## SnGeS3, 2D sheet
DFT (LDA) results
electron affinity (EA): 3.7 eV

## monoclinic indium bismuth selenide (InBiSe2) (Cm)
DFT (r2SCAN) results
E_form: -0.4 eV/atom

## HfTaGe (P4/nmm), at 7.5 GPa
PET-OMat-S (machine-learned potential) results
volume: 18 A^3/atom

## monoclinic platinum aluminum silicide (Pt2AlSi) (P21/m)
DFT-PBEsol results
Al-site bond length averaged over the 8 nearest neighbours: 2.629 angstrom